First-principles data

Compound & System & Method & Remark & Result \\
\hline
α-cristobalite SiO2(101) with 4.9 single silanols per nm² & band of the Si-O stretch of OH bonded to Si (the lower in wavenumber of 2 such; one mode per cell) at the reacting site after the step O-SiMe3* + ZnEt2 → O-ZnEt* + SiMe3Et (earlier: SiMe3(NMe2) binds at O-H and loses NMe2 as HNMe2), 1.6 nm² cell & r²SCAN+rVV10 & the product may have lower forms & mean length of the bonds involved in the stretch 1.639 Å; Cartesian IFC between the bonded atoms in the bond direction 24.5 eV/Å² \\
Si(001)-(2×1) surface terminated with hydrogen except at the reaction site & band of the Si-H stretch of SiH bonded to three Si (one mode per cell) at the reacting site after the step H2O(g) → OH* + H* (at the two atoms of one dimer (bare Si and bare Ge)), cell area 2.4 nm² & r²SCAN+rVV10 & the product may have lower forms & mean length of the bonds involved in the stretch 1.496 Å; Cartesian IFC between the bonded atoms in the bond direction 15.8 eV/Å² \\
β-Si$_3$N$_4$(0001) covered with NH$_2$ (6.0 nm⁻²) and NH (6.0 nm⁻²) & band of the antisymmetric Si-N stretch of NH bonded to two Si (one mode per cell) at the reacting site after the step N-H* + Si(nPr)(OMe)3 → N-Si(nPr)(OMe)2* + MeOH, cell area 1.5 nm² & GGA-PBEsol & the product may have lower forms & mean length of the bonds involved in the stretch 1.722 Å \\
amorphous InGaZnO$_4$ surface with 6.9 OH groups per nm² & band of the C-C stretch of CH3 bonded to C (mixed with the wag of SiH2 bonded to N and O; the lower in wavenumber of 2 such; 2 modes per cell) at the reacting site before the step O-H* + O-SiH2(NEt2)* → (O)2SiH2* + HNEt2 (earlier: SiH2(NEt2)2 binds at O-H and loses NEt2 as HNEt2), cell area 1.2 nm² & rev-vdW-DF2 & one small patch, and a learned potential made the glass & mean length of the bonds involved in the stretch 1.526 Å \\